Calculated properties

With GGA-PBEsol, we obtain for Sr4AuInN2 (Amm2) a unit cell dimension a of 5.229 Å, a lattice parameter b of 3.722 Å, a cell parameter along the c axis of 19.84 Å, a crystal density of 5.935 g cm⁻³, an average nearest-neighbor distance of 2.628 Å and a d_min(In–first shell) of 2.870 Å.